Si3C in P3m1 / DFT (PBE) / cell length a 3.409 Å / lattice constant c 5.905 Å
ordered Ga0.5Al0.5Sb in P-4m2, point defect Se_Sb, 1 in 16 / DFT (PBEsol) / cell length a 4.327 Å / lattice constant c 6.140 Å / doped-site bond distance d_avg, averaged over the 4 nearest neighbours 2.606 Å / ΔV/V (per-atom volumes) -0.237 %
CdPbSe2 in R-3m / DFT (PBEsol) / cell length a 4.147 Å / lattice constant c 20.22 Å / density 7.897 g/cm3 / mean NN distance 2.881 Å / shortest interatomic distance 2.831 Å
Cu2SrS2 in I4/mmm, point defect N_S, 1 in 10 / DFT (PBEsol) / cell length a 3.734 Å / lattice constant c 12.03 Å / doped-site bond distance d_avg, averaged over the 4 nearest neighbours 2.007 Å / ΔV/V (per-atom volumes) -2.160 %
HgZn2Mg3O6 in C2, point defect Cl_O (site 2 of 3), 1 in 18 / DFT (PBEsol) / cell length a 10.42 Å / lattice constant b 4.747 Å / lattice constant c 6.624 Å / doped-site bond distance d_avg, averaged over the 3 nearest neighbours 2.416 Å / ΔV/V (per-atom volumes) 3.595 %
ordered TiGe0.5Si1.5 in C2, point defect As_Si (next to 5 Si and 5 Ti), 5.56% As / DFT (PBE) / cell length a 4.885 Å / lattice constant b 8.389 Å / lattice constant c 4.959 Å / doped-site bond distance d_avg, averaged over the 10 nearest neighbours 2.746 Å / ΔV/V (per-atom volumes) 0.571 %
lanthanum dititanate pyrochlore / r2SCAN meta-GGA / cell length a 10.43 Å
AlSc2Y2N5 in R3m, point defect Ca_Y (site 1 of 2), 1 in 6 / DFT (PBEsol) / cell length a 3.228 Å / lattice constant c 39.34 Å / doped-site bond distance d_avg, averaged over the 6 nearest neighbours 2.420 Å / ΔV/V (per-atom volumes) -0.084 %